GaN(0001) with 0.75 ML F (relative to top-layer Ga) and 5.7 HF nm⁻² adsorbed, surface unit cell of 1.05 nm² / r²SCAN+rVV10 (remark: a rebuilt layer, which a real surface needn't reach; the polar slab has an unscreened field) / mean q_Bader(F) for added F bonded to 1 Ga and 1 H -0.74 e / mean F–Ga interatomic distance for added F bonded to 1 Ga and 1 H 1.908 Å / mean d(F–H) for added F coordinated to 1 Ga and 1 H 1.131 Å